DFT results

Q: What does r2SCAN give for Ba2SrNP [P4/mmm]?
A: The density is 4.599 g/cm³, the mean distance to the nearest neighbour is 2.833 Å, the lattice constant a is 5.374 Å, the lattice constant c is 5.091 Å and the mean distance from the P site to its 12 nearest neighbours is 3.734 Å.

Q: What does r2SCAN give for ScMg2 [Cmcm]?
A: The density is 2.257 g/cm³, the mean distance to the nearest neighbour is 3.035 Å, the lattice constant a is 4.745 Å, the lattice constant b is 12.09 Å, the lattice constant c is 4.798 Å and the mean distance from the Mg site to its 8 nearest neighbours is 3.115 Å.

Q: What does r2SCAN give for RbNa2BiBr6 [R3]?
A: The density is 3.917 g/cm³, the mean distance to the nearest neighbour is 2.942 Å, the lattice constant a is 7.625 Å, the lattice constant c is 20.71 Å and the mean distance from the Rb site to its 6 nearest neighbours is 3.443 Å.

Task: estimate the r2SCAN result for Ge9C [R3m].
Answer: density 5.339 g/cm³, mean distance to the nearest neighbour 2.314 Å, lattice constant a 3.884 Å, lattice constant c 47.56 Å and mean distance from the Ge site to its first shell of neighbours 2.395 Å

Q: What does r2SCAN give for Y2Hf3TiIr4 [C222]?
A: The density is 12.07 g/cm³, the mean distance to the nearest neighbour is 2.724 Å, the lattice constant a is 6.210 Å, the lattice constant b is 10.90 Å, the lattice constant c is 6.221 Å and the mean distance from Ti to its 4 nearest neighbours is 2.595 Å.

Task: estimate the r2SCAN result for TaGa2Al [I-4m2].
Answer: density 9.282 g/cm³, mean distance to the nearest neighbour 2.682 Å, lattice constant a 3.792 Å, lattice constant c 8.641 Å and mean distance from the Ta site to its 12 nearest neighbours 2.810 Å

Q: What does r2SCAN give for ordered GaP0.8Sb0.2 [R3m]?
A: The density is 4.520 g/cm³, the mean distance to the nearest neighbour is 2.381 Å, the lattice constant a is 3.948 Å, the lattice constant c is 48.52 Å and the mean distance from the Ga site to its 4 nearest neighbours is 2.423 Å.

Task: estimate the r2SCAN result for Cs2Ge2BrCl5 [Cm].
Answer: density 3.484 g/cm³, mean distance to the nearest neighbour 2.733 Å, lattice constant a 13.89 Å, lattice constant b 4.117 Å, lattice constant c 11.14 Å and β of the conventional cell 90.46 °

Task: estimate the PBEsol result for BaLa2TiO6 [R3].
Answer: density 5.915 g/cm³, mean distance to the nearest neighbour 2.118 Å, lattice constant a 5.969 Å, lattice constant c 15.26 Å and mean distance from the Ba site to its 6 nearest neighbours 2.689 Å

Q: What does HSE06 give for ordered Ga0.25Sc0.75N [C2/m]?
A: The density is 4.985 g/cm³, the mean distance to the nearest neighbour is 2.189 Å, the lattice constant a is 10.33 Å, the lattice constant b is 3.129 Å, the lattice constant c is 5.442 Å and the β of the conventional cell is 99.20 °.

Q: What does r2SCAN give for LaCo2Si2 [Fmmm]?
A: The density is 6.479 g/cm³, the mean distance to the nearest neighbour is 2.443 Å and the mean distance from Si to its 4 nearest neighbours is 2.269 Å.

Q: What does r2SCAN give for CdZn5Te6 [P3m1]?
A: The density is 5.627 g/cm³, the mean distance to the nearest neighbour is 2.659 Å, the lattice constant a is 4.367 Å, the lattice constant c is 21.53 Å and the mean distance from the Cd site to its 4 nearest neighbours is 2.787 Å.

Q: What does HSE06 give for CsSiS3 [P-1] (remark: doubtful: the cell's symmetry or starting geometry may have kept it from a lower structure)?
A: The density is 2.982 g/cm³, the mean distance to the nearest neighbour is 2.416 Å and the mean distance from the S site to its first shell of neighbours is 2.184 Å.

Q: What does r2SCAN give for Pt3Zn [P4/mmm]?
A: The density is 18.33 g/cm³, the mean distance to the nearest neighbour is 2.688 Å, the lattice constant a is 2.779 Å, the lattice constant c is 7.636 Å and the mean distance from the Zn site to its 12 nearest neighbours is 2.698 Å.

Task: estimate the r2SCAN result for CoFeB2 [Amm2].
Answer: density 7.285 g/cm³, mean distance to the nearest neighbour 1.955 Å, lattice constant a 2.965 Å, lattice constant b 2.878 Å, lattice constant c 7.289 Å and mean distance from the Fe site to its 7 nearest neighbours 2.120 Å

Q: What does r2SCAN give for ditantalum carbide (Ta2C) [Pnnm]?
A: The density is 15.03 g/cm³, the mean distance to the nearest neighbour is 2.162 Å, the lattice constant a is 4.903 Å, the lattice constant b is 5.511 Å, the lattice constant c is 3.059 Å and the mean distance from the Ta site to its 3 nearest neighbours is 2.188 Å.
In the lab, TaC0.50 (alloy, β (hexagonal Ta2C)) shows a density of 15.05 g/cm³.